Calculated properties

| compound | symmetry | system | method | remark | result | expt. |
|---|---|---|---|---|---|---|
| orthorhombic SrZn2O3 | Immm | -3% (001) biaxial strain | vdW-DF2 | - | mean atomic volume 13.0 A^3/atom | - |
| cubic Ni3AuIn4 | Im-3m | - | HSE06 | without LO-TO splitting | ω_max(Γ) 196 1/cm | - |
| orthorhombic AgHS | Aem2 | -0.75% (100) biaxial strain | G0W0+BSE | - | index of refraction n at a wavelength of 589 nm accounting for electron-hole attraction 2.448 | - |
| Heusler MnCo2Si | Fm-3m | +0.5% biaxial strain in the (001) plane | PBEsol+SOC | - | total magnetic moment per atom 1.25 μB/atom | unstrained MnCo2Si (L2_1 Heusler, Fm-3m): saturation moment per atom = 1.23 μB |
| tetragonal In2AlGaSe4 | I-42m | - | HSE06 | - | enthalpy of formation -0.67 eV per atom | - |
| monoclinic Cu2SiTe3 | Cm | - | optPBE-vdW | - | mean atomic volume 27.3 A^3/atom | - |
| triclinic PdPt2TeS4Se | P1 | - | r2SCAN+D3(BJ) | - | a-axis length 6.234 Å; b-axis lattice constant 6.235 Å; cell length c 6.251 Å; density ρ 7.843 g/cm3; average nearest-neighbor distance 2.432 Å | - |
| L12 Ag3In | - | [111] axis strained by +1%, remaining dimensions unchanged | r2SCAN | doubtful: the k-mesh, or the interpolation on it, may be too coarse | strain-induced change in total energy 0.429 meV atom⁻¹; axial stress under uniaxial loading (tensile positive) 0.944 GPa | - |
| rhombohedral GaAlNP | R3m | - | PBEsol | - | B_0 115 GPa | - |
| hexagonal Zr4N2SbS | P-6m2 | - | r2SCAN-L | - | enthalpy of formation -1.48 eV per atom | - |
| monoclinic CdSn2I6 | C2/m | - | rVV10 | - | electron band mass 0.34 m0 | - |
| tetragonal CaZnGa6 | P4/mmm | - | HSE06 | - | lowest optical phonon frequency at Γ (imaginary shown as negative) -55.08 1/cm | - |
| trigonal Zn3S2Se | P3m1 | -1.5% (0001) biaxial strain | PBE0@PBE | - | theoretical lowest direct bandgap 3.412 eV | - |
| trigonal BaSrAg2Sb2 | P-3m1 | - | PET-OMAD-S (machine-learned potential) | - | elastic stiffness constant C44 24.94 GPa; ν_H 0.239; isotropic aggregate V_P 3.485 km/s; transverse acoustic velocity v_T in polycrystalline form 2.040 km/s; Debye temperature from elastic constants 219.6 K | - |
| Zr2RuHg | P4/mmm | - | r2SCAN | - | enthalpy of formation -0.43 eV per atom | - |
| cubic ZrRhNiZn | F-43m | - | PBEsol | doubtful: the cell is unstable against strain in DFT | elastic stiffness constant C11 155.7 GPa; elastic stiffness constant C12 186.1 GPa; elastic stiffness constant C44 65.72 GPa | - |